{"formula": "reaction Rh(hfac)(CO)2* → Rh(CO)2* + hfac* on Rh(111) precovered with 5.7 NH per nm²", "case": "1.57 nm² cell, hfac: hexafluoroacetylacetonate", "xc": "harmonic transition-state theory on RPBE//rev-vdW-DF2", "remark": "the barrier may be too high, as the path starts above the reactants' lowest state; may be too fast, as any rise to the separated fragments isn't counted", "log10 of the forward rate constant in s⁻¹ at 200 °C": -17.9, "log10 of the forward rate constant in s⁻¹ at 300 °C": -12.4, "log10 of the forward rate constant in s⁻¹ at 400 °C": -8.5, "log10 of the reactive sticking coefficient at 300 °C, neglecting site blocking by the layer": -27.7}
{"formula": "surface reaction H₂O₂_ads → OOH_ads + H_ads on Ir(111) with 7.8 × 10¹⁴ cm⁻² of preadsorbed Cl", "case": "supercell area of 1.03 nm²", "xc": "harmonic transition-state theory on optB88-vdW//rev-vdW-DF2", "remark": "the same calculation in rev-vdW-DF2 missed its lab check on clean surfaces' barriers; the layer rearranges into a higher form than its reference, and a lower one may exist; the search may have missed a lower arrangement of the layer; may be too fast, as any rise to the separated fragments isn't counted; a reactant or product has no intact minimum", "log10 of the forward rate constant in s⁻¹ at 200 °C": 3.8, "log10 of the forward rate constant in s⁻¹ at 300 °C": 5.4, "log10 of the forward rate constant in s⁻¹ at 400 °C": 6.6, "log10 of the reactive sticking coefficient at 300 °C, neglecting site blocking by the layer": -6.3}